B diffusion along the (11-24)[1-100] symmetric tilt grain boundary in hcp Ru
functional: DFT-r2SCAN
remark: this method missed its lab check
E_segr vs the solute in its ground-state site in bulk Ru (<0 = bound): -2.31 eV